Computed values

* WTiRu2O8 (space group Cmm2), F substituting for O (site 1 of 4), 12.5% F: r²SCAN (remark: doubtful: the average over energy may be far from the value at the Fermi level itself, and can even change the other way) electronic density of states near the Fermi level (within about 0.4 eV) 0.294 states/eV per atom
* 1T-titanium diselenide, (0001) biaxial strain, ε<sub>∥</sub> = -3.6%: r²SCAN electronic density of states near the Fermi level (within about 0.4 eV) 0.291 states/eV per atom